compound; system; method; remark; result
an O vacancy near the interface of amorphous SiO2 on amorphous InGaZnO4; 1.3 Å into the amorphous InGaZnO4 from interface 1, at a site bonded to 1 Ga + 2 In; TASK; "one site in one model; one charge is only metastable; the glass itself may hold the carrier; not converged with the cell's size; a lower structure may be missing; the same calculation in HSE06 missed its lab check"; thermodynamic charge-state transition energy (+2/+1) measured from the valence band top of amorphous InGaZnO₄ 2.53 eV
an O vacancy near the interface of amorphous Al2O3 on amorphous InGaZnO4; 6.6 Å into the amorphous InGaZnO4 from interface 2; HISS; "one site in one model; the glass itself may hold the carrier; includes a wider rearrangement of the stack; a lower structure may be missing; the same calculation in HSE06 missed its lab check"; thermodynamic charge-state transition energy (+2/0) measured from the valence band top of amorphous InGaZnO₄ 3.01 eV